crystal	case	functional	remark	result
SiHF_ad → SiH_ad + F_ad on RhSi(011) (MnP-type, Si-terminated, axes b < a < c)	-	harmonic transition-state theory on optB88-vdW//rev-vdW-DF2	the same calculation in rev-vdW-DF2 missed its lab check on barriers	log10 of the forward rate constant in s⁻¹ at 200 °C 7.7; log10 of the forward rate constant in s⁻¹ at 300 °C 8.5; log10 of the forward rate constant in s⁻¹ at 400 °C 9.1; log10 of the reverse rate coefficient in s⁻¹ per surface site at 300 °C, for unit coverages of the reacting species 8.4
decomposition AlHBr* → AlBr* + H* over Al-terminated γ-TiAl(110)	-	harmonic transition-state theory on RPBE//rev-vdW-DF2	no saddle was found on the path	log10 of the forward rate constant in s⁻¹ at 200 °C 12.0; log10 of the forward rate constant in s⁻¹ at 300 °C 12.3; log10 of the forward rate constant in s⁻¹ at 400 °C 12.5; log10 of the reverse rate coefficient in s⁻¹ per surface site at 300 °C, for unit coverages of the reacting species 8.4
the reaction SiBr2N(CH3)2* → N(CH3)2* + SiBr2* on Si-terminated ZrSi2(021) (axes c < a < b)	-	harmonic transition-state theory on optB88-vdW//rev-vdW-DF2	the same calculation in rev-vdW-DF2 missed its lab check on barriers	log10 of the forward rate constant in s⁻¹ at 200 °C 6.8; log10 of the forward rate constant in s⁻¹ at 300 °C 7.7; log10 of the forward rate constant in s⁻¹ at 400 °C 8.4; log10 of the reverse rate coefficient in s⁻¹ per surface site at 300 °C, for unit coverages of the reacting species 4.1
surface reaction TiNF₂(ads) → TiF₂(ads) + N(ads) on TiN(100) with mixed N/Ti termination	-	harmonic transition-state theory on RPBE//rev-vdW-DF2	-	log10 of the forward rate constant in s⁻¹ at 200 °C -17.4; log10 of the forward rate constant in s⁻¹ at 300 °C -12.1; log10 of the forward rate constant in s⁻¹ at 400 °C -8.3; log10 of the reverse rate coefficient in s⁻¹ per surface site at 300 °C, for unit coverages of the reacting species 10.9
reaction Ru(CH2CHCH2)(cod)* → Ru(CH2CHCH2)* + cod* on Ru(0001)	cod: 1,5-cyclooctadiene	harmonic transition-state theory on RPBE//rev-vdW-DF2	only an estimate, as no saddle converged	log10 of the forward rate constant in s⁻¹ at 200 °C 2.0; log10 of the forward rate constant in s⁻¹ at 300 °C 4.3; log10 of the forward rate constant in s⁻¹ at 400 °C 6.0; log10 of the reverse rate coefficient in s⁻¹ per surface site at 300 °C, for unit coverages of the reacting species 0.8
the reaction NbH2(Cp)* → NbH2* + (Cp)* on Si-terminated NbSi2(10-12)	-	harmonic transition-state theory on rev-vdW-DF2	this method missed its lab check on barriers; the surface itself rearranges; the path may rise further; only an estimate, as no saddle converged; further bonds break past the saddle	log10 of the forward rate constant in s⁻¹ at 200 °C -21.5; log10 of the forward rate constant in s⁻¹ at 300 °C -15.6; log10 of the forward rate constant in s⁻¹ at 400 °C -11.4; log10 of the reverse rate coefficient in s⁻¹ per surface site at 300 °C, for unit coverages of the reacting species 0.3
reaction Rh(acac)(CO)2* → Rh(acac)(CO)* + CO* on Rh(111) precovered with 10.2 O per nm²	1.57 nm² cell, acac: acetylacetonate	harmonic transition-state theory on optB88-vdW//rev-vdW-DF2	the same calculation in rev-vdW-DF2 missed its lab check on clean surfaces' barriers; DFT didn't follow the whole path; may be too fast, as any rise to the separated fragments isn't counted	log10 of the forward rate constant in s⁻¹ at 200 °C 8.0; log10 of the forward rate constant in s⁻¹ at 300 °C 8.8; log10 of the forward rate constant in s⁻¹ at 400 °C 9.4
reaction CH₃C(C)O* + O* → CH₂C(C)O* + OH* on the Mo(321) surface	-	harmonic transition-state theory on optB88-vdW//rev-vdW-DF2	the same calculation in rev-vdW-DF2 missed its lab check on barriers	log10 of the forward reaction rate per site in s⁻¹ at unit coverages and 200 °C -0.1; log10 of the forward reaction rate per site in s⁻¹ at unit coverages and 300 °C 2.1; log10 of the forward reaction rate per site in s⁻¹ at unit coverages and 400 °C 3.6; log10 of the reverse rate coefficient in s⁻¹ per surface site at 300 °C, for unit coverages of the reacting species 7.7